Computed values

MoSSe (Pnnm, no. 58); HISS+SOC (remark: doubtful); electron effective mass 0.52 electron masses
SrLaIr2Ga2 (P-3m1, no. 164), (11-20) facet, 4.3 Å film; PBEsol (remark: doubtful); density of states within about 0.2 eV of the Fermi level 0.595 states/eV per atom
calcium orthostannate (Imma, no. 74), substitutional In on the Sn site, 1 in 4; HSE06 (remark: doubtful: it includes the strain energy of another functional's geometry); substitution energy 3.03 eV
Hf2Ge (I4/mcm, no. 140), substitutional Au on the Ge site, 1 in 8; SCAN+rVV10 (remark: doubtful: it includes the strain energy of another functional's geometry); substitution energy 1.03 eV
Ti3NbFe2 (P4/mmm, no. 123), (110) facet, 8.3 Å film; r²SCAN; surface energy 2.45 J/m²
Pb5Se2Te3 (C2/m, no. 12), substitutional In on the Pb site (next to 6 Se), 1 in 15; HSE06; calculated widest gap near the Fermi level 0.435 eV; calculated gap between filled and empty levels 0.000 eV
La2PtAu3Al4 (P-4m2), neutral La vacancy, 30-atom cell; PBEsol; density of states within about 0.4 eV of the Fermi level 0.555 states/eV per atom
Pt2PdAl (Fmmm, no. 69), neutral Pd antisite on the Pt site (12-fold site), 32-atom cell; HSEsol; density of states within about 0.4 eV of the Fermi level 0.413 states/eV per atom
BeCd3SeTe3 (Cm, no. 8); HISS; electron effective mass 0.17 electron masses
BaZrP2 (R-3m, no. 166), (11-20) facet, 9.8 Å film; vdW-DF-cx (remark: doubtful: it includes the strain energy of another functional's geometry); surface energy 1.11 J/m²
HfMo2Ga2, (100)-cut slab, about 10 Å thick (on the ordered crystal's own axes), with In for the outermost Ga; PBEsol; calculated band gap 0.00 eV
ZnGaSnSb3 (Imm2, no. 44), neutral Sn antisite on the Ga site, 30-atom cell, from the pure elements; r²SCAN (remark: doubtful); formation energy 0.82 eV
Cu2In2Sb (C2/m, no. 12), (100) facet, 12.8 Å film; HSE06; calculated band gap 0.00 eV
Ca2CdAsSb (Cmc21); PBEsol; formation energy -0.88 eV per atom
ScPdAuZn (F-43m, no. 216), (110) facet, 6.8 Å film; r²SCAN; surface energy 1.21 J/m²
Cu2ZrSSeTe (C2/m, no. 12), (001) facet, 7.0 Å film; HSEsol; ionization energy 4.69 eV
2H-ScCuO2 (P63/mmc), Fe substituting for Sc, 1 in 8; PBEsol; net spin moment of the cell 5 μB; largest spin moment on one atom 3.858 μB
NaNpCO5 (Pmn21); r2SCANh (remark: doubtful); calculated widest gap near the Fermi level 3.249 eV
Ru4RhAl5, (110)-cut slab, about 9 Å thick ({310} on the underlying cubic axes), with Pt for the outermost Al; rev-vdW-DF2; density of states within about 0.2 eV of the Fermi level 1.025 states/eV per atom
coesite (silica) (C2/c, no. 15); r²SCAN; formation energy -3.04 eV per atom; vs observed: formation enthalpy -905.47 kJ/mol (coesite, 298 K)
CoSe (P-3m1); HSE06; density of states within about 0.4 eV of the Fermi level 0.650 states/eV per atom
Mg2TiSiN4 (Pmn21, no. 31), substitutional P on the N site (site 1 of 3), 1 in 16; DD-RSH-CAM; calculated widest gap near the Fermi level 3.281 eV; calculated gap between filled and empty levels 3.281 eV
MgCoF5 (C2/c, no. 15); PBEsol (remark: not the ground state); largest spin moment on one atom 3.052 μB
ScAl3Se4Te2 (C2, no. 5); MACE-MPA-0 (machine-learned potential); formation energy -0.82 eV per atom